DFT results

1. second intermediate in the aqueous cleavage of the Si-F bond of Si(OH)2F-F by water, 3 further explicit waters, in pure water, associative path; at this point: adduct: ωB97M-V/SMD//B3LYP-D4 Si-F Wiberg bond order (bond to the leaving group) 0.49, intrinsic atomic orbital charge on the central Si 1.96 e, intrinsic atomic orbital charge on the leaving F -0.66 e
2. intermediate in the aqueous cleavage of the Si-F bond of Si(SiH3)3-F (a cluster model of silicon after a halogen's etch) by NH3, 3 further explicit waters, etchant at 1 mol/L, associative path; at this point: adduct: ωB97M-V/SMD//B3LYP-D4 Si-F Wiberg bond order (bond to the leaving group) 0.35, intrinsic atomic orbital charge on the central Si 0.46 e, intrinsic atomic orbital charge on the leaving F -0.62 e, Si-N Wiberg bond order (new bond) 0.41
3. the first intermediate in the aqueous cleavage of the Si-F bond of Si(OH)2F-F by water, 3 further explicit waters, in pure water, associative path; at this point: adduct: ωB97M-V/SMD//B3LYP-D4 Si-F Wiberg bond order (bond to the leaving group) 0.59, intrinsic atomic orbital charge on the central Si 1.98 e, intrinsic atomic orbital charge on the leaving F -0.60 e
4. first transition state in the aqueous cleavage of the Si-F bond of Si(OSiH3)(OH)2-F (a cluster model of fluorinated SiO2) by OH⁻, 3 further explicit waters, etchant at 1 mol/L, associative path; at this point: Si-O forms and 2 H transfers: ωB97M-V/SMD//B3LYP-D4 Si-F Wiberg bond order (bond to the leaving group) 0.53, intrinsic atomic orbital charge on the central Si 1.92 e, intrinsic atomic orbital charge on the leaving F -0.64 e, Si-O Wiberg bond order (forming bond) 0.28
5. intermediate in the aqueous cleavage of the Si-F bond of Si(OH)3-F by water (helped by HF), 3 further explicit waters, etchant at 1 mol/L, associative path; at this point: adduct: ωB97M-V/SMD//B3LYP-D4 Si-F Wiberg bond order (bond to the leaving group) 0.50, intrinsic atomic orbital charge on the central Si 1.92 e, intrinsic atomic orbital charge on the leaving F -0.65 e
6. fourth transition state in the aqueous cleavage of the Si-F bond of SiF3-F by NH3, 3 further explicit waters, etchant at 1 mol/L, associative path; at this point: Si-F breaks and 3 H transfers: ωB97M-V/SMD//B3LYP-D4 Si-F Wiberg bond order (bond to the leaving group) 0.14, intrinsic atomic orbital charge on the central Si 1.99 e, intrinsic atomic orbital charge on the leaving F -0.55 e
7. third transition state in the aqueous cleavage of the Si-F bond of Si(OSiH3)3-F (a cluster model of fluorinated SiO2) by water (helped by H3PO4), 3 further explicit waters, etchant at 1 mol/L, associative path; at this point: Si-F breaks and H transfer: ωB97M-V/SMD//B3LYP-D4 Si-F Wiberg bond order (bond to the leaving group) 0.24, intrinsic atomic orbital charge on the central Si 1.90 e, intrinsic atomic orbital charge on the leaving F -0.61 e
8. second transition state in the aqueous cleavage of the Si-F bond of SiH2(SiH3)-F (a cluster model of silicon after a halogen's etch) by water (helped by HF), 3 further explicit waters, etchant at 1 mol/L, associative path; at this point: Si-F breaks and 2 H transfers: ωB97M-V/SMD//B3LYP-D4 Si-F Wiberg bond order (bond to the leaving group) 0.32, intrinsic atomic orbital charge on the central Si 0.87 e, intrinsic atomic orbital charge on the leaving F -0.61 e
9. intermediate in the aqueous cleavage of the Si-F bond of SiH3-F by water (helped by HF), 3 further explicit waters, etchant at 1 mol/L, associative path; at this point: adduct: ωB97M-V/SMD//B3LYP-D4 Si-F Wiberg bond order (bond to the leaving group) 0.54, intrinsic atomic orbital charge on the central Si 1.07 e, intrinsic atomic orbital charge on the leaving F -0.63 e, Si-O Wiberg bond order (new bond) 0.18
10. intermediate in the aqueous cleavage of the Si-F bond of Si(SiH3)3-F (a cluster model of silicon after a halogen's etch) by water, 6 further explicit waters, in pure water, associative path; at this point: adduct: ωB97M-V/SMD//B3LYP-D4 Si-F Wiberg bond order (bond to the leaving group) 0.48, intrinsic atomic orbital charge on the central Si 0.51 e, intrinsic atomic orbital charge on the leaving F -0.61 e, Si-O Wiberg bond order (new bond) 0.17
11. the first transition state in the aqueous cleavage of the Si-F bond of Si(OH)3-F by acid hydrolysis with H3O⁺, 3 further explicit waters, etchant at 1 mol/L, associative path; at this point: Si-O forms: ωB97M-V/SMD//B3LYP-D4 Si-F Wiberg bond order (bond to the leaving group) 0.58, intrinsic atomic orbital charge on the central Si 1.97 e, intrinsic atomic orbital charge on the leaving F -0.61 e, Si-O Wiberg bond order (forming bond) 0.21
12. second transition state in the aqueous cleavage of the Si-F bond of Si(OSiH3)(OH)2-F (a cluster model of fluorinated SiO2) by OH⁻, 3 further explicit waters, etchant at 1 mol/L, associative path; at this point: Si-F breaks: ωB97M-V/SMD//B3LYP-D4 Si-F Wiberg bond order (bond to the leaving group) 0.23, intrinsic atomic orbital charge on the central Si 1.90 e, intrinsic atomic orbital charge on the leaving F -0.66 e
13. second transition state in the aqueous cleavage of the Si-F bond of Si(OH)2F-F by water (helped by HF), 3 further explicit waters, etchant at 1 mol/L, associative path; at this point: Si-F breaks and 4 H transfers: ωB97M-V/SMD//B3LYP-D4 Si-F Wiberg bond order (bond to the leaving group) 0.21, intrinsic atomic orbital charge on the central Si 1.96 e, intrinsic atomic orbital charge on the leaving F -0.61 e
14. intermediate in the aqueous cleavage of the Si-F bond of Si(SiH3)3-F (a cluster model of silicon after a halogen's etch) by water (helped by F⁻), 3 further explicit waters, etchant at 1 mol/L, associative path; at this point: adduct: ωB97M-V/SMD//B3LYP-D4 Si-F Wiberg bond order (bond to the leaving group) 0.36, intrinsic atomic orbital charge on the central Si 0.59 e, intrinsic atomic orbital charge on the leaving F -0.69 e, Si-O Wiberg bond order (new bond) 0.44
15. intermediate in the aqueous cleavage of the Si-F bond of Si(SiH3)3-F (a cluster model of silicon after a halogen's etch) by OH⁻, 6 further explicit waters, etchant at 1 mol/L, associative path; at this point: adduct: ωB97M-V/SMD//B3LYP-D4 Si-F Wiberg bond order (bond to the leaving group) 0.33, intrinsic atomic orbital charge on the central Si 0.61 e, intrinsic atomic orbital charge on the leaving F -0.70 e, Si-O Wiberg bond order (new bond) 0.50
16. first transition state in the aqueous cleavage of the Si-F bond of Si(OSiH3)(OH)2-F (a cluster model of fluorinated SiO2) by acid hydrolysis with H3O⁺, 3 further explicit waters, etchant at 1 mol/L, associative path; at this point: Si-O forms: ωB97M-V/SMD//B3LYP-D4 Si-F Wiberg bond order (bond to the leaving group) 0.57, intrinsic atomic orbital charge on the central Si 1.97 e, intrinsic atomic orbital charge on the leaving F -0.61 e, Si-O Wiberg bond order (forming bond) 0.21